Calculated properties

Crystal	System	Theory	Remark	⁶⁷Zn C_Q [MHz]
amorphous InGaZnO4 quenched at 270 K/ps	Zn atom (bonded to 5 O; 3.94 Å from the defect) at an O vacancy holding two H (charge +2; as one H on metal and a hydroxyl; the missing O was bonded to 2 Ga and 1 Zn; nearest metals Ga at 1.8 Å, Zn at 1.9 Å, Ga at 2.4 Å, In at 2.8 Å and Zn at 3.6 Å)	HSE06 on r²SCAN geometries	such values missed their lab check; a learned potential made the glass; includes a lasting rearrangement of the glass	-20.7
amorphous In-Zn oxide (In:Zn = 1:3)	Zn atom (bonded to 4 O; 3.18 Å from the defect) at interstitial H (charge -1; as a hydroxyl; nearest metals Zn at 2.2 Å, Zn at 2.4 Å, Zn at 2.4 Å, Zn at 2.4 Å and Zn at 2.4 Å)	LAK on r²SCAN geometries	such values missed their lab check; a learned potential made the glass; it may ionize in a larger cell; metals trap two of the electrons, and in HSE06 such forms are almost never as stable as charge +1	11.1